Relaxed structures from a DFT study of an As dangling bond (backed by two Ga and one In) near the interface of Al2O3 on In0.5Ga0.5As(110)

They can include metastable forms and reference structures, such as a clean host or a free molecule. Learned potentials proposed many of the starting structures, and made any amorphous part.

A reaction's end (Al60As54FGa30H5In24O90), relaxed in r2SCAN:
264
Lattice="11.849 0 0 0 12.4576 0 0.4713 -0.3127 30.4117" pbc="T T T"
As 7.28 7.995 0.144
As 1.703 4.141 0.194
As 1.648 8.31 0.182
As 1.67 0.028 0.33
As 7.801 4.006 0.397
Ga 3.093 6.217 0.53
Ga 8.816 9.77 0.52
Ga 9.099 1.701 0.623
Ga 8.883 6.269 0.661
Ga 2.79 10.361 0.823
Ga 2.86 2.115 0.889
As 8.414 11.87 1.447
In 0.265 4.186 2.387
In 0.235 8.257 2.357
In 6.149 4.139 2.478
In 6.068 8.185 2.492
In 0.235 0.026 2.552
As 4.61 2.008 2.611
As 4.445 6.143 2.609
As 10.418 6.247 2.58
As 4.462 10.27 2.632
As 10.497 2.117 2.657
As 10.186 10.555 2.692
In 6.093 12.284 2.826
As 1.736 4.097 4.594
As 7.67 4.132 4.633
As 1.677 8.276 4.586
As 7.635 8.273 4.624
Ga 3.15 2.031 4.675
Ga 9.056 2.071 4.707
Ga 3.099 6.166 4.655
Ga 9.031 6.213 4.679
Ga 3.094 10.316 4.706
As 1.768 12.407 4.678
Ga 8.954 10.37 4.841
As 7.646 0.012 4.901
In 0.134 -0.049 6.741
In 0.147 4.083 6.697
In 6.058 4.114 6.72
As 4.425 6.176 6.739
As 10.382 6.154 6.742
In 0.116 8.234 6.702
In 6.048 8.233 6.724
As 10.386 2.022 6.784
As 4.426 2.056 6.797
As 4.446 10.31 6.774
As 10.393 10.322 6.809
In 5.987 -0.03 6.911
As 1.702 -0.072 8.834
As 1.674 4.091 8.827
As 7.634 4.074 8.824
Ga 9.01 6.146 8.826
Ga 3.061 6.152 8.804
As 1.697 8.227 8.786
As 7.647 8.223 8.806
Ga 3.061 10.301 8.832
Ga 8.997 10.312 8.848
As 7.635 -0.07 8.928
Ga 3.034 2.026 8.859
Ga 9.003 2.003 8.861
As 4.447 6.124 10.836
In 11.952 -0.087 10.921
As 4.4 1.989 10.926
In 6.024 4.037 10.907
In 11.94 4.05 10.932
As 10.345 6.131 10.914
In 6.035 8.198 10.883
In 11.944 8.218 10.869
As 4.449 10.279 10.877
As 10.336 10.296 10.9
In 5.998 -0.071 10.982
As 10.332 1.981 10.957
Ga 3.091 6.116 12.886
As 1.73 8.196 12.91
Ga 8.87 10.314 12.895
Ga 3.083 1.964 13.04
Ga 8.943 1.954 13.043
As 1.732 4.047 12.983
As 7.553 4.026 13.034
Ga 8.92 6.087 12.957
As 7.583 8.178 12.987
Ga 3.131 10.262 12.966
As 1.745 12.32 12.975
As 7.522 -0.079 13.091
In 11.797 8.186 14.829
As 10.241 10.245 14.875
In 11.867 12.271 14.938
As 10.447 1.963 15.031
As 10.322 6.049 14.978
As 4.346 6.11 14.997
In 12.004 4.037 15.072
In 5.992 8.146 15.091
As 4.483 10.273 15.059
As 4.433 1.953 15.164
In 5.981 4.044 15.175
In 6.158 -0.079 15.394
Ga 2.543 6.356 16.678
Ga 2.756 9.959 16.788
Ga 8.911 10.256 16.947
Ga 2.808 1.969 17.029
As 7.905 3.803 17.018
As 1.67 12.237 16.977
Ga 8.975 6.009 17.051
As 1.065 8.218 17.098
As 7.558 8.061 17.217
As 1.48 4.174 17.337
Ga 9.594 1.73 17.364
As 7.79 -0.048 17.472
H 3.498 9.523 18.213
H 7.144 3.909 18.325
O 3.539 6.689 18.273
O 10.334 10.02 18.302
O 10.768 2.853 18.479
O 3.404 1.486 18.901
O 9.956 5.569 18.865
O 10.489 0.519 19.005
O 4.967 4.142 19.12
Al 11.331 4.467 19.104
Al 10.993 11.374 19.216
Al 2.113 0.17 19.321
Al 3.805 5.395 19.414
Al 3.851 8.024 19.406
O 5.237 9.134 19.642
Al 7.04 8.508 19.669
Al 9.74 9.148 19.747
O 8.06 9.929 19.723
O 0.795 11.219 19.767
O 8.761 7.71 19.889
Al 11.171 1.856 19.973
Al 4.01 2.756 19.976
O 6.275 11.633 20.115
O 2.786 4.165 20.228
O 3.224 11.308 20.242
O 1.111 1.404 20.27
Al 8.988 6.075 20.261
O 2.276 8.407 20.317
O 5.926 2.367 20.413
Al 6.229 4.088 20.375
O 0.69 5.739 20.406
O 4.545 6.662 20.438
Al 4.884 10.677 20.445
O 7.335 5.452 20.529
Al 1.899 10.139 20.548
O 10.981 3.637 20.749
O 11.274 8.58 20.677
Al 6.328 0.752 20.785
O 10.079 10.802 20.779
Al 8.097 11.259 20.801
Al 0.787 7.437 20.881
O 8.063 0.597 21.104
O 6.724 8.013 21.445
Al 1.651 4.654 21.49
O 3.548 2.171 21.647
Al 5.897 6.414 21.583
O 10.666 1.222 21.687
Al 1.858 1.812 21.81
O 5.398 4.592 21.876
O 9.832 5.969 21.867
Al 11.173 9.988 21.988
O 5.296 0.472 22.134
Al 10.234 4.245 22.234
O 1.179 9.993 22.156
O 4.98 10.272 22.204
Al 9.017 1.46 22.251
O 7.739 10.566 22.444
O 1.158 3.235 22.534
O 8.761 3.205 22.584
Al 6.457 9.313 22.6
O 2.617 5.494 22.703
O 0.568 7.127 22.705
O 1.38 0.52 22.947
Al 4.808 2.019 22.994
Al 10.626 7.189 22.999
Al 11.44 0.445 23.073
O 5.17 6.661 23.161
O 10.393 8.911 23.178
Al 4.311 5.082 23.328
O 11.018 11.263 23.324
Al 4.766 11.704 23.348
O 8.934 0.487 23.725
O 11.146 4.417 23.715
Al 1.934 9.692 23.719
O 6.492 2.075 23.893
Al 1.961 6.661 23.909
O 2.888 8.228 23.861
O 4.265 3.457 24.024
Al 7.958 11.44 24.014
O 4.016 0.811 24.126
Al 7.653 3.407 24.085
O 3.115 10.981 24.136
O 6.106 8.805 24.224
Al 0.459 3.002 24.306
O 6.271 11.827 24.301
O 11.166 1.579 24.384
Al 4.525 7.687 24.428
Al 2.306 0.528 24.482
O 6.952 4.843 24.626
O 10.127 6.735 24.621
Al 10.689 10.048 24.614
O 3.604 6.043 24.908
O 0.666 9.675 24.915
O 2.029 2.22 24.975
O 8.838 10.276 24.986
Al 6.262 0.875 25.294
Al 9.484 1.296 25.298
O 8.853 2.984 25.326
Al 11.244 5.362 25.253
O 0.919 6.407 25.382
Al 3.686 2.751 25.529
O 12.079 3.857 25.859
Al 6.539 8.568 25.931
O 7.869 0.478 26.026
Al 3.224 10.982 25.985
O 1.985 -0.212 26.056
O 7.522 7.077 26.052
Al 9.273 7.049 26.157
O 4.834 8.119 26.169
O 5.056 1.804 26.291
Al 6.864 5.391 26.265
O 4.841 11.161 26.299
O 10.758 10.316 26.391
Al 3.8 5.591 26.631
O 3.007 3.965 26.705
O 10.243 5.684 26.764
O 2.461 9.651 26.842
Al 0.624 9.921 26.783
Al 8.962 10.126 26.822
O 10.12 1.511 26.918
O 7.133 9.823 27.005
Al 9.003 3.168 27.124
O 5.387 5.355 27.081
Al 1.205 6.797 27.13
Al 1.339 3.658 27.22
O 9.444 8.371 27.302
O 2.915 6.931 27.45
O 7.821 4.514 27.484
Al 3.731 8.553 27.528
O 12.145 8.235 27.575
Al 5.698 10.709 27.73
Al 1.733 0.331 27.817
O 0.945 1.999 27.854
Al 7.915 0.399 27.993
O 7.856 2.16 27.985
O 0.777 5.252 27.953
O 0.495 11.438 28.006
O 9.094 11.465 28.021
Al 4.947 1.268 28.051
O 6.182 -0.085 28.169
O 3.376 0.6 28.195
Al 11.088 1.9 28.286
O 10.391 3.541 28.374
Al 10.89 5.216 28.35
Al 10.675 8.198 28.597
O 4.702 9.529 28.566
Al 6.884 3.443 28.738
Al 10.721 11.456 28.821
O 5.371 2.66 28.986
O 10.532 6.58 29.379
O 10.734 0.707 29.53
O 10.598 9.737 29.49
F 8.051 0.573 29.828
H 4.616 5.991 29.782
H 6.323 10.249 30.117
H 6.641 10.926 30.139

A reaction's end (Al60As54FGa30H3In24O90), relaxed in r2SCAN:
262
Lattice="11.849 0 0 0 12.4576 0 0.4713 -0.3127 30.4117" pbc="T T T"
As 1.656 4.141 0.117
As 1.627 8.237 0.159
As 7.336 8.261 0.153
As 1.617 12.451 0.304
As 7.794 4.19 0.418
Ga 3.1 6.202 0.468
Ga 9.056 1.981 0.616
Ga 8.888 6.478 0.651
Ga 8.931 10.006 0.7
Ga 2.716 10.31 0.803
As 7.75 12.303 0.842
Ga 2.749 2.107 0.855
In 0.221 4.154 2.33
F 8.785 12.356 2.336
In 0.276 8.212 2.41
In 6.101 4.176 2.499
As 10.425 6.21 2.546
In 6.05 8.225 2.456
In 0.14 12.367 2.489
As 4.435 2.13 2.621
As 10.487 2.068 2.616
As 4.424 6.178 2.571
As 10.446 10.222 2.635
As 4.381 10.262 2.598
In 5.812 12.405 2.72
As 1.677 4.13 4.565
As 7.656 4.109 4.615
Ga 9.024 6.191 4.628
As 1.722 8.223 4.607
As 7.624 8.246 4.577
As 1.716 12.406 4.613
Ga 8.994 2.019 4.651
Ga 3.043 2.065 4.693
Ga 3.114 6.162 4.652
Ga 3.05 10.311 4.686
Ga 8.986 10.32 4.662
As 7.573 12.404 4.712
In 0.114 -0.048 6.69
As 10.358 2.021 6.721
In 0.103 4.101 6.667
In 6.055 4.099 6.71
As 4.446 6.163 6.723
As 10.355 6.174 6.713
In 0.103 8.246 6.671
In 6.046 8.237 6.683
As 4.441 10.313 6.72
As 10.363 10.331 6.711
In 5.998 -0.041 6.798
As 4.418 2.045 6.757
As 1.702 -0.052 8.779
As 7.635 -0.047 8.84
Ga 3.047 2.04 8.826
Ga 9.006 2.023 8.808
As 1.678 4.106 8.776
As 7.64 4.093 8.805
Ga 3.057 6.173 8.77
Ga 9.003 6.172 8.8
As 1.69 8.248 8.76
As 7.645 8.248 8.768
Ga 3.06 10.32 8.766
Ga 9 10.334 8.775
As 4.446 6.162 10.809
In 6.043 8.232 10.845
As 4.466 10.32 10.789
As 10.347 10.332 10.839
In 11.962 -0.051 10.867
In 6.024 -0.035 10.916
As 4.421 2.026 10.901
As 10.353 2.023 10.894
In 6.04 4.088 10.891
In 11.963 4.089 10.889
As 10.363 6.168 10.885
In 11.958 8.255 10.858
Ga 8.903 10.351 12.848
As 1.751 -0.089 12.925
As 1.753 4.089 12.95
Ga 3.101 6.169 12.866
As 1.747 8.254 12.903
Ga 3.15 10.318 12.857
As 7.577 -0.015 13.018
Ga 3.103 2.003 13.013
Ga 8.971 2.028 12.97
As 7.596 4.107 13.011
Ga 8.985 6.169 12.956
As 7.603 8.228 12.95
In 11.847 -0.115 14.865
In 11.938 8.323 14.94
As 10.258 10.289 14.854
As 4.563 10.388 14.873
As 10.448 2.045 14.973
In 12.036 4.098 15.042
As 4.37 6.162 14.977
As 10.425 6.168 14.991
In 5.994 8.214 15.041
In 5.995 4.084 15.126
As 4.444 1.996 15.154
In 6.223 -0.01 15.314
Ga 2.61 6.459 16.689
Ga 3.013 10.315 16.739
As 1.6 -0.087 16.927
Ga 8.918 10.269 16.922
Ga 2.796 2.031 17.017
As 7.916 3.839 16.983
Ga 9.016 6.028 17.005
As 1.374 8.486 17.15
As 7.57 8.065 17.166
Ga 9.583 1.779 17.296
As 1.498 4.261 17.323
As 7.809 -0.016 17.442
H 3.978 10.435 17.989
H 7.165 3.983 18.292
O 3.587 6.634 18.326
O 10.332 9.98 18.28
O 10.809 2.808 18.449
O 3.404 1.441 18.898
O 9.977 5.535 18.853
O 10.467 0.474 19.038
O 4.983 4.055 19.136
Al 11.34 4.423 19.081
Al 10.987 11.334 19.198
Al 2.107 0.133 19.288
Al 3.791 5.274 19.398
Al 3.866 7.837 19.578
Al 7.043 8.431 19.61
O 5.166 9.016 19.574
Al 9.743 9.092 19.718
O 8.05 9.861 19.68
O 0.793 11.17 19.733
O 8.767 7.65 19.875
Al 11.17 1.81 19.959
Al 4.027 2.671 19.991
O 6.269 11.552 20.066
O 2.78 4.071 20.235
O 1.11 1.352 20.274
Al 9.005 6.016 20.251
Al 4.856 10.602 20.324
O 3.201 11.274 20.253
O 5.939 2.286 20.411
Al 6.247 4.003 20.39
O 0.718 5.695 20.417
O 2.303 8.359 20.353
O 7.351 5.376 20.535
O 4.522 6.487 20.524
Al 1.888 10.1 20.54
O 10.95 3.596 20.735
O 11.29 8.532 20.664
Al 6.317 0.661 20.757
O 10.071 10.733 20.76
Al 8.103 11.185 20.76
Al 0.793 7.386 20.898
O 8.048 0.512 21.107
O 6.698 7.935 21.386
Al 1.664 4.604 21.497
Al 5.941 6.308 21.605
O 10.674 1.181 21.69
O 3.554 2.134 21.68
Al 1.864 1.774 21.801
O 5.45 4.485 21.918
O 9.832 5.92 21.872
Al 11.179 9.942 21.971
O 5.247 0.4 22.08
O 4.975 10.17 22.1
Al 9.015 1.393 22.23
Al 10.218 4.187 22.243
O 1.19 9.958 22.157
O 7.76 10.47 22.391
O 1.143 3.189 22.529
Al 6.456 9.242 22.542
O 8.749 3.128 22.605
O 2.626 5.428 22.721
O 0.573 7.074 22.712
O 1.425 0.486 22.967
Al 4.828 1.961 23.001
Al 10.631 7.143 23.001
Al 11.476 0.41 23.059
O 5.2 6.583 23.175
O 10.42 8.871 23.177
Al 4.76 11.59 23.235
Al 4.327 5.017 23.341
O 11.035 11.232 23.297
O 8.938 0.424 23.713
O 11.135 4.374 23.728
Al 1.969 9.656 23.719
O 2.894 8.173 23.827
O 6.454 1.951 23.893
Al 1.965 6.612 23.916
Al 7.955 11.37 23.947
Al 7.598 3.288 24.106
O 4.28 3.406 24.054
O 3.216 10.882 24.143
O 4.098 0.722 24.168
O 6.138 8.729 24.178
O 6.256 11.667 24.191
Al 0.474 2.985 24.31
O 11.188 1.546 24.373
Al 4.53 7.642 24.405
Al 2.353 0.556 24.497
O 6.935 4.748 24.642
O 10.13 6.704 24.624
Al 10.716 10.028 24.597
O 3.601 6.02 24.914
O 0.697 9.672 24.912
O 2.069 2.23 24.967
O 8.861 10.258 24.957
Al 9.512 1.267 25.225
Al 5.996 0.645 25.28
O 8.826 2.907 25.345
Al 11.237 5.327 25.268
O 0.91 6.389 25.391
Al 3.7 2.784 25.59
O 12.095 3.832 25.871
Al 6.558 8.51 25.897
O 7.716 0.453 25.963
Al 3.34 11.024 25.982
O 2.067 -0.206 26.052
O 7.527 7.011 26.065
O 4.825 8.176 26.127
Al 9.278 7.028 26.155
O 5.026 1.8 26.348
Al 6.857 5.31 26.273
O 4.948 11.481 26.321
O 10.775 10.324 26.37
Al 3.786 5.605 26.646
O 2.997 3.984 26.748
O 10.198 5.641 26.764
O 2.53 9.706 26.825
Al 0.66 9.947 26.766
Al 8.987 10.097 26.787
O 10.084 1.4 26.879
O 7.141 9.817 26.927
Al 8.99 3.048 27.148
O 5.381 5.427 27.071
Al 1.189 6.816 27.138
Al 1.329 3.666 27.273
O 9.457 8.368 27.281
O 2.906 6.959 27.434
O 7.741 4.31 27.468
Al 3.743 8.562 27.523
O 12.155 8.275 27.572
Al 7.936 0.344 27.722
Al 5.77 10.735 27.704
Al 1.772 0.308 27.841
O 0.956 1.964 27.817
O 0.744 5.275 27.951
O 0.508 11.446 27.961
O 9.077 11.46 27.993
Al 4.974 1.211 28.096
Al 11.097 1.844 28.232
O 6.306 -0.127 28.329
O 3.412 0.543 28.254
O 8.041 1.996 28.272
O 10.412 3.495 28.308
Al 10.859 5.202 28.353
O 4.744 9.584 28.486
Al 10.675 8.246 28.614
Al 6.95 3.337 28.842
Al 10.735 11.475 28.791
O 5.434 2.579 29.031
O 10.513 6.603 29.349
O 10.708 0.704 29.493
O 10.593 9.801 29.483
H 4.652 5.9 29.741

A reaction's end (Al60As54FGa30H5In24O90), relaxed in HSE06:
264
Lattice="11.849 0 0 0 12.4576 0 0.4713 -0.3127 30.4117" pbc="T T T"
H 3.744 12.317 0.075
As 1.577 4.103 0.203
As 1.555 8.169 0.238
As 7.355 8.257 0.193
As 7.802 4.133 0.436
As 1.54 12.38 0.38
Ga 3.052 6.145 0.528
Ga 9.08 1.914 0.646
Ga 8.89 6.446 0.668
Ga 8.947 10.026 0.727
As 7.788 12.276 0.898
Ga 2.653 2.083 0.976
Ga 2.637 10.199 0.961
H 8.63 12.296 2.156
In 0.188 4.106 2.428
In 6.089 4.123 2.5
In 0.238 8.17 2.504
In 6.044 8.177 2.477
As 4.42 6.129 2.602
As 10.4 6.165 2.593
In 0.124 12.324 2.599
As 10.464 2.007 2.664
As 4.42 2.08 2.673
As 4.378 10.209 2.685
As 10.427 10.198 2.677
In 5.813 12.359 2.68
As 1.668 4.076 4.627
As 7.622 4.052 4.632
As 7.591 8.194 4.613
Ga 3.044 2.015 4.746
Ga 8.964 1.964 4.676
Ga 3.11 6.107 4.688
Ga 8.99 6.137 4.66
As 1.716 8.168 4.667
Ga 8.955 10.267 4.681
As 1.713 12.351 4.689
As 7.557 12.35 4.683
Ga 3.051 10.252 4.767
As 10.336 1.956 6.747
In 6.038 4.034 6.733
In 11.925 4.04 6.706
As 10.334 6.113 6.739
In 6.026 8.178 6.722
In 11.924 8.186 6.701
As 10.339 10.272 6.729
In 11.937 12.346 6.74
As 4.422 1.972 6.798
As 4.439 6.1 6.758
As 4.443 10.262 6.797
In 6.019 12.353 6.801
Ga 3.022 1.965 8.849
Ga 8.987 1.951 8.84
As 1.649 4.032 8.808
As 7.619 4.021 8.824
Ga 3.031 6.102 8.791
Ga 8.98 6.104 8.822
As 1.666 8.183 8.779
As 7.621 8.182 8.802
Ga 3.04 10.255 8.835
Ga 8.979 10.266 8.798
As 1.671 12.334 8.826
As 7.612 12.341 8.867
As 4.432 6.087 10.821
In 5.991 -0.11 10.932
As 4.391 1.947 10.917
As 10.33 1.939 10.934
In 6.005 4.001 10.89
In 11.932 4.009 10.917
As 10.342 6.091 10.899
In 6.016 8.163 10.874
In 11.931 8.183 10.862
As 4.439 10.244 10.874
As 10.325 10.258 10.862
In 11.94 12.327 10.915
Ga 3.083 6.091 12.871
Ga 8.917 6.059 12.937
As 1.72 8.17 12.899
Ga 8.865 10.285 12.864
Ga 3.076 1.931 13.027
Ga 8.936 1.926 13.008
As 1.726 4.017 12.967
As 7.545 3.999 13.007
As 7.574 8.149 12.972
Ga 3.126 10.236 12.962
As 1.732 12.291 12.969
As 7.511 -0.108 13.051
In 11.801 8.168 14.818
As 10.247 10.227 14.847
In 11.863 12.255 14.931
As 10.45 1.95 14.996
As 10.327 6.032 14.96
As 4.35 6.089 14.981
As 4.498 10.254 15.047
As 4.438 1.931 15.148
In 5.978 4.023 15.136
In 12.004 4.023 15.05
In 5.996 8.123 15.079
In 6.169 -0.096 15.362
Ga 2.549 6.347 16.664
Ga 2.764 9.944 16.765
Ga 8.937 10.246 16.93
Ga 2.817 1.963 17.016
As 7.892 3.803 16.983
Ga 8.979 6.003 17.03
As 1.685 12.227 16.959
As 1.071 8.209 17.084
As 7.576 8.058 17.197
Ga 9.568 1.744 17.308
As 1.471 4.162 17.321
As 7.804 -0.055 17.441
H 3.496 9.512 18.214
H 7.121 3.889 18.284
O 3.55 6.685 18.254
O 10.361 10.011 18.288
O 10.74 2.834 18.453
O 9.952 5.558 18.843
O 3.418 1.489 18.89
O 10.512 0.5 18.99
O 4.981 4.144 19.104
Al 11.309 4.439 19.06
Al 11.024 11.365 19.195
Al 2.131 0.166 19.302
Al 3.822 5.399 19.396
Al 3.867 8.026 19.375
Al 7.067 8.505 19.64
O 5.263 9.128 19.603
Al 9.765 9.151 19.736
O 8.084 9.926 19.697
O 0.822 11.216 19.76
Al 11.184 1.843 19.933
O 8.79 7.712 19.871
Al 4.024 2.766 19.956
O 6.302 11.635 20.089
O 1.128 1.405 20.246
O 2.803 4.175 20.207
Al 9.006 6.079 20.249
O 3.254 11.302 20.215
O 2.3 8.408 20.304
O 5.945 2.376 20.399
Al 6.24 4.097 20.359
O 0.719 5.764 20.408
O 4.566 6.667 20.408
Al 4.915 10.668 20.402
O 7.353 5.45 20.515
Al 1.931 10.136 20.527
O 10.984 3.643 20.716
O 11.299 8.588 20.676
Al 6.345 0.755 20.752
O 10.103 10.796 20.76
Al 8.12 11.263 20.761
Al 0.815 7.45 20.88
O 8.077 0.601 21.084
O 6.747 8.011 21.414
Al 1.673 4.68 21.466
O 3.563 2.198 21.634
Al 5.912 6.42 21.553
O 10.696 1.232 21.652
Al 1.874 1.841 21.773
O 5.407 4.602 21.852
O 9.854 5.981 21.856
Al 11.211 9.996 21.967
O 5.284 0.479 22.079
O 1.22 10.002 22.14
Al 9.048 1.474 22.204
Al 10.266 4.259 22.215
O 5.016 10.259 22.16
O 7.779 10.561 22.403
O 1.17 3.258 22.498
O 8.796 3.207 22.582
Al 6.497 9.311 22.568
O 2.628 5.503 22.696
O 0.594 7.144 22.703
O 1.432 0.553 22.928
Al 11.488 0.469 23.031
Al 4.832 2.041 22.956
Al 10.656 7.206 22.99
O 5.185 6.664 23.132
O 10.444 8.934 23.181
Al 4.322 5.095 23.302
O 11.074 11.289 23.291
Al 4.795 11.693 23.276
O 8.984 0.504 23.678
O 11.178 4.445 23.696
Al 1.977 9.718 23.705
O 6.493 2.072 23.847
O 2.911 8.245 23.837
Al 1.981 6.68 23.901
O 4.295 3.476 24.008
Al 7.995 11.462 23.951
O 4.101 0.813 24.121
Al 7.664 3.391 24.077
O 3.183 10.989 24.113
O 6.168 8.777 24.189
O 6.301 11.801 24.219
O 11.21 1.618 24.331
Al 0.504 3.042 24.27
Al 4.547 7.697 24.389
Al 2.37 0.581 24.453
O 6.969 4.822 24.63
O 10.152 6.754 24.612
Al 10.743 10.09 24.593
O 2.082 2.264 24.934
O 3.614 6.07 24.885
O 0.718 9.733 24.907
O 8.9 10.353 24.956
Al 6.135 0.838 25.213
Al 9.551 1.354 25.199
Al 11.267 5.383 25.243
O 8.877 2.999 25.323
O 0.934 6.444 25.381
Al 3.716 2.814 25.532
O 12.118 3.883 25.829
O 7.82 0.579 25.901
Al 6.574 8.533 25.903
O 2.058 -0.158 26.02
Al 3.296 11.037 25.961
O 7.556 7.044 26.071
Al 9.305 7.063 26.149
O 4.849 8.171 26.111
O 5.045 1.823 26.293
Al 6.878 5.349 26.27
O 4.903 11.352 26.289
O 10.798 10.327 26.374
Al 3.807 5.644 26.613
O 3.019 4.014 26.701
O 10.24 5.685 26.748
O 2.519 9.717 26.823
Al 0.668 9.962 26.77
Al 9.01 10.124 26.779
O 10.137 1.479 26.851
O 7.176 9.835 26.917
O 5.395 5.451 27.048
Al 9.028 3.102 27.134
Al 1.212 6.848 27.131
Al 1.349 3.699 27.213
O 9.476 8.394 27.283
O 2.928 6.989 27.425
O 7.761 4.343 27.463
Al 3.773 8.591 27.491
O 12.171 8.295 27.589
Al 7.977 0.39 27.666
Al 5.771 10.737 27.67
Al 1.777 0.364 27.773
O 0.968 2.016 27.805
O 0.782 5.293 27.935
O 0.523 11.497 27.952
O 9.111 11.511 27.95
O 6.333 -0.081 28.131
Al 4.987 1.216 28.05
O 3.403 0.577 28.238
Al 11.109 1.897 28.238
O 8.093 2.027 28.245
O 10.432 3.548 28.311
Al 10.896 5.243 28.337
O 4.787 9.557 28.475
Al 10.684 8.272 28.621
Al 6.979 3.337 28.817
Al 10.747 11.51 28.777
O 5.462 2.596 28.954
O 10.525 6.621 29.349
O 10.708 0.743 29.49
O 10.588 9.838 29.483
H 4.575 5.842 29.77
F 5.16 12.046 30.405
